Bi1 Nb1 O4 in #145
functional: r2SCAN
energy of formation: -2.18 eV/atom

Bi1 I1 Na2 O6 in #148
functional: r2SCAN+rVV10
energy of formation: -1.19 eV/atom

F7 Fe2 Na2 in #74
functional: r2SCAN+U
energy of formation: -2.76 eV/atom

Co1 Cr2 Sc1 in #129
functional: r2SCAN
energy of formation: -0.04 eV/atom

MnGaSi in P4/mmm, no spin
functional: r2SCAN
energy of formation: -0.04 eV/atom

LaFeSiH in P4/mmm
functional: r2SCAN
energy of formation: -0.59 eV/atom

Mg2ScNbO6 in R3
functional: r2SCAN
energy of formation: -3.19 eV/atom

C1 Fe6 in #12
functional: r2SCAN
energy of formation: 0.10 eV/atom

spinel Sn3N4 in #227
functional: r2SCANh
energy of formation: 0.10 eV/atom

ScZrN in P3m1
functional: r2SCAN
energy of formation: -1.36 eV/atom

spinel-type BeP2N4
functional: HSEsol
energy of formation: -0.72 eV/atom

Ca3 O5 Zr1 in #6
functional: r2SCAN
energy of formation: -3.40 eV/atom

Pt2 Sc1 Ti1 in #139
functional: r2SCAN
energy of formation: -1.09 eV/atom

V2ZnSn2 in Cmce
functional: r2SCAN
energy of formation: -0.07 eV/atom

As1 Co2 Ni2 Pd1 in #63
functional: PBEsol
energy of formation: -0.16 eV/atom

BaLa5Ir3 in C2/m
functional: r2SCAN
energy of formation: -0.64 eV/atom

Bi1 Ge1 Te3 in #162
functional: r2SCAN+rVV10
energy of formation: -0.19 eV/atom

CuAuGe in Pmm2
functional: r2SCAN
energy of formation: 0.05 eV/atom

C3 N1 Nb4 in #166
functional: r2SCAN
energy of formation: -0.77 eV/atom

Ir1 Os1 Ti3 in #99
functional: PBEsol
energy of formation: -0.70 eV/atom

Sc2WN4 in Pmma
functional: r2SCAN
energy of formation: -1.41 eV/atom

La2 Pd1 S5 in #26
functional: r2SCAN+rVV10
energy of formation: -1.70 eV/atom

Co2 Rh1 in #62
functional: r2SCAN
energy of formation: 0.01 eV/atom

Ba2 Ge1 O3 in #14
functional: r2SCAN
energy of formation: -2.47 eV/atom

Ca3 Se4 in #164
functional: r2SCAN
energy of formation: -1.88 eV/atom

L21 Pd2MnAl
functional: r2SCAN
energy of formation: -0.72 eV/atom

B2 Nb7 in #59
functional: r2SCAN
energy of formation: -0.37 eV/atom

Cu1 In3 Te5 in #4
functional: r2SCAN+rVV10
energy of formation: -0.38 eV/atom

In2 Sb2 Te1 Zn1 in #156
functional: r2SCAN+rVV10
energy of formation: -0.21 eV/atom

Pt3 S2 in #71
functional: r2SCAN+rVV10
energy of formation: -0.23 eV/atom

Al2B5 in Pmmm, no spin
functional: r2SCAN
energy of formation: -0.01 eV/atom

Al2 Si2 Sn1 in #143
functional: r2SCAN
energy of formation: 0.11 eV/atom